DFT results

crystal & symmetry & method & remark & formation energy referenced to the I$\bar{4}$2m phases of BeCu$_{2}$SiS$_{4}$ and BeAg$_{2}$SiS$_{4}$ [meV per atom] \\
\hline
BeCuAgSiS$_{4}$ & I$\bar{4}$ & HSE & doubtful: it includes the strain energy of another functional's geometry & 19.94 \\